DFT results

K2AsF5 (I4mm); r2SCAN meta-GGA; lowest optical phonon frequency at Γ (imaginary shown as negative) 65.10 cm^-1
Nb2HfC3 (Immm); SOGGA; calculated E_g 0.0 eV
magnesium hexafluorogermanate (Fm-3m); DFT (PBEsol); average electron effective mass 0.59 m0
Li2TlAsI6 (R-3), ε_[0001] = +1%, uniaxial; MACE-MPA-0 (machine-learned potential); strain-induced change in total energy 0.134 meV per atom; uniaxial tensile stress (negative in compression) 0.110 GPa